Calculated properties

Within rev-vdW-DF2, the reaction CH2NH2* → CHNH2* + H* on Ru(0001) is found to have a C-H separation at the saddle point for the dissociating bond of 1.59 Å, a magnitude of the TS imaginary frequency with the slab atoms held fixed of 824 cm⁻¹, a Q_ads^TS (Bader, net) of -0.26 e and a ZPE correction to the forward barrier of -0.12 eV.
The removal of one surface atom as SiCl2(g) on mono-H-terminated Si(100)-(2×1) (one H bonded to each dimer atom) following adsorption of 3.4 HCl per nm² (1.18 nm² supercell) was studied in rev-vdW-DF2//r2SCAN+rVV10 (remark: not checked against measurements; a rebuilt layer, which a real surface needn't reach; an upper bound), where its removal energy at the easiest site found, with any ligands taken from the surface equals 1.78 eV.
AlH–N(CH3)3 bond cleavage in adsorbed AlH(N(CH3)3), leaving AlH* and N(CH3)3*, on the Al/Co-terminated (110) surface of CoAl was studied in harmonic transition-state theory on r2SCAN+rVV10//rev-vdW-DF2 (remark: the same calculation in rev-vdW-DF2 missed its lab check on barriers; the slab's lower magnetic state isn't used; further bonds break past the saddle), where its log10 of the forward rate constant in s⁻¹ at 200 °C equals -0.9, its log10 of the forward rate constant in s⁻¹ at 300 °C equals 1.8, its log10 of the forward rate constant in s⁻¹ at 400 °C equals 3.7 and its log10 k_b (s⁻¹ per site, unit coverages) at 300 °C equals 8.7.
Within r2SCAN+rVV10, a SrRuO3/t-BaTiO3 (P4mm)/SrRuO3 (001) junction with RuO2-terminated electrodes at zero bias (short circuit) (17 cation layers, BaO-terminated, -1% biaxial strain, cubic perovskite SrRuO3 strained to match the film, abrupt interfaces, single domain, layers numbered from the interface the polarization points away from) (remark: not checked against measurements) is found to have a Fermi-level density of states of cation layer 1 of 0.022 per eV per cation, a Fermi-level density of states of cation layer 2 of 0.015 per eV per cation, a Fermi-level density of states of cation layer 3 of 0.00071 per eV per cation, a Fermi-level density of states of cation layer 4 of 0.00040 per eV per cation, a Fermi-level density of states of cation layer 5 of 1e-05 per eV per cation and a Fermi-level density of states of cation layer 6 of 1.6e-05 per eV per cation.
Within rev-vdW-DF2 on r2SCAN+rVV10 geometries, one Zn atom on unsupported monolayer h-BN with one missing B atom (remark: not checked against measurements; leaving the opening costs more) is found to have a barrier to cross the sheet from its landing position of 0.73 eV.
Within rev-vdW-DF2, the surface reaction SiHF2_ads → SiF2_ads + H_ads on single-crystal W(110) is found to have a Si-H separation at the saddle point for the dissociating bond of 2.03 Å, a magnitude of the TS imaginary frequency with the slab atoms held fixed of 557 cm⁻¹, a Q_ads^TS (Bader, net) of -0.65 e and a ZPE correction to the forward barrier of -0.06 eV.
Within r2SCAN meta-GGA, an O atom (bonded to 1 In and 2 Ga; 2.20 Å from the defect) at an O vacancy (charge +2; the missing O was bonded to 2 In and 1 Zn; nearest metals Zn at 2.0 Å, In at 2.0 Å, In at 2.6 Å, Ga at 3.1 Å and Ga at 3.2 Å) in InGaZnO4 quenched into the amorphous state at 270 K ps⁻¹ (remark: such values missed their lab check; a learned potential made the glass) is found to have a ¹⁷O C_Q of 5.29 MHz and a quadrupolar asymmetry parameter η_Q of 0.46.
Within r2SCAN+rVV10, trimethylaluminium adsorbed on a full inhibitor layer of butanethiol (bound by BuSH → C4H9S* + ½ H2; 6.1 per nm²), less one molecule per cell, on clean (111) surface of copper (surface cell area 1.48 nm²) is found to have a nearest-neighbour distance from the molecule's Al to inhibitor S of 2.54 Å, a height of the precursor's Al relative to the undisturbed layer's topmost non-H atom of -3.3 Å and a net Bader charge on the adsorbed molecule of 0.00 e.
An O atom (bonded to 2 In and 1 Ga; 1.87 Å from the defect) at interstitial H (charge +1; as a hydroxyl; nearest metals In at 2.3 Å, In at 2.6 Å, Zn at 2.6 Å, In at 2.6 Å and In at 2.8 Å) in a-InGaZnO (In:Ga:Zn = 4:1:1) was studied in r2SCAN meta-GGA (remark: such values missed their lab check; a learned potential made the glass), where its ¹⁷O C_Q equals 4.39 MHz and its quadrupolar asymmetry parameter η_Q equals 0.34.
Within r2SCAN-D4//ωB97X-D3(BJ), the appearance of Br⁺ from gaseous SiH2ClBr under electron impact (co-products: SiH2Cl + 2 e⁻) (remark: not checked against measurements) is found to have a thermochemical threshold at 0 K of 15.71 eV.
an individual Mo atom on the (110) surface of Al was studied in transition-state theory on r2SCAN+rVV10 (remark: this method missed its lab check on barriers; the adatom is metastable, as it's lower once it enters or rearranges the surface; a lower route may have been missed), where its per-path rate constant for hopping in the direction with the second-lowest barrier at 25 °C equals 3.6e-25 s⁻¹, its per-path rate constant for hopping in the direction with the second-lowest barrier at 100 °C equals 1.1e-17 s⁻¹, its per-path rate constant for hopping in the direction with the second-lowest barrier at 250 °C equals 3.4e-09 s⁻¹ and its per-path rate constant for hopping in the direction with the second-lowest barrier at 400 °C equals 0.00017 s⁻¹.
The band of the skeletal bend at C bonded to As and three C (mixed with the rock of CH3 bonded to C; the 3rd highest in wavenumber of 3 such; 2 modes per cell) at the reacting site after the step AsH2C(CH3)3(g) → AsHC(CH3)3* + H* (at two bonded surface atoms (bare Al and bare As)) on clean AlAs(110) (1.4 nm² surface cell) was studied in GGA-PBEsol (remark: the product may have lower forms), where its intensity-weighted band center in the harmonic approximation equals 367 cm⁻¹.